Simulation summary

COOH adsorbed on Ru(10-15) precovered with 1.2 chd per nm², 1.69 nm² cell, chd: 1,3-cyclohexadiene by rev-vdW-DF2 -> shortest O–Ru bond length between adsorbate and surface 2.11 angstrom, shortest C–Ru bond length between adsorbate and surface 2.03 angstrom, longest O–C bond in the adsorbed species 1.35 angstrom, internal O-H bond length of the adsorbate 0.98 angstrom